Computed values

Bis(ethylcyclopentadienyl)ruthenium adsorbed on a full inhibitor layer of butylphosphonic acid (bound by BuPO3H2 + OH* → PC4H10O3* + H2O; 3.4 per nm²) on amorphous SiO2 surface bearing 4.1 OH groups per nm² (supercell area of 1.45 nm²) was studied in transition-state theory on ωB97M-V//r2SCAN+rVV10 (remark: not checked against measurements; one patch of a glass that a learned potential made; the slab has a lower form; with estimated vibrations), where its molecular desorption activation energy from the local Arrhenius slope at 250 °C equals 0.75 eV, its decadic logarithm of the molecular desorption rate constant in s⁻¹ at 150 °C equals 9.3, its decadic logarithm of the molecular desorption rate constant in s⁻¹ at 250 °C equals 11.0 and its decadic logarithm of the molecular desorption rate constant in s⁻¹ at 350 °C equals 12.1.
Mo(CO)6 adsorbed on a full inhibitor layer of trichloro(propyl)silane (bound by Si(nPr)Cl3 + H* → SiC3H7Cl2* + HCl; 2.6 per nm²), less one molecule per cell, on amorphous Si3N4 with 4.3×10¹⁴ cm⁻² NH2 and 4.3×10¹⁴ cm⁻² NH (supercell area of 1.16 nm²) was studied in transition-state theory on HSE06-D3(BJ)//r2SCAN+rVV10 (remark: not checked against measurements; one patch of a glass that a learned potential made; the slab has a lower form; with estimated vibrations), where its molecular desorption activation energy from the local Arrhenius slope at 250 °C equals 0.47 eV, its decadic logarithm of the molecular desorption rate constant in s⁻¹ at 150 °C equals 10.8, its decadic logarithm of the molecular desorption rate constant in s⁻¹ at 250 °C equals 11.9 and its decadic logarithm of the molecular desorption rate constant in s⁻¹ at 350 °C equals 12.6.
Tetrakis(ethylmethylamido)hafnium adsorbed on a full inhibitor layer of aniline (bound by aniline → C6H6N* + ½ H2; 1.9 per nm²), less one molecule per cell, on bare ruthenium(0001) (supercell area of 1.57 nm²) was studied in transition-state theory on optB88-vdW//r2SCAN+rVV10 (remark: not checked against measurements; with estimated vibrations), where its molecular desorption activation energy from the local Arrhenius slope at 250 °C equals 2.52 eV, its decadic logarithm of the molecular desorption rate constant in s⁻¹ at 150 °C equals -6.3, its decadic logarithm of the molecular desorption rate constant in s⁻¹ at 250 °C equals -0.5 and its decadic logarithm of the molecular desorption rate constant in s⁻¹ at 350 °C equals 3.4.